Calculated properties

compound & space group & theory & ΔE (vs. Ima2 phase) [meV atom⁻¹] \\
\hline
alpha-quartz SiO2 & P3_221, trigonal & MACE-MPA-0 (machine-learned potential) & 2.89 \\